We ran r2SCAN+rVV10 on Pt2SnHfSe8 (space group #12) and found that its calculated band gap is 0.00 eV.